Calculated properties

Crystal; Space group; Case; Theory; Result
manganese tin selenide MnSnSe₃; R3; +1% uniaxial strain parallel to [0001]; PBE; "electronic DOS in a window of about ±0.2 eV centered on the Fermi energy 0.413 states/eV per atom; degree of spin polarisation around E_F 10.58 %; largest on-site spin moment 4.020 Bohr magnetons; strain-induced change in total energy 0.254 meV atom⁻¹; axial stress under uniaxial loading (tensile positive) 0.380 GPa"
strontium tantalum ruthenium silicide SrTaRu₂Si₂; P4mm; -; MACE-MPA-0 (machine-learned potential); lowest q = 0 optical phonon frequency ν_opt (minus sign if imaginary) 72.13 cm^-1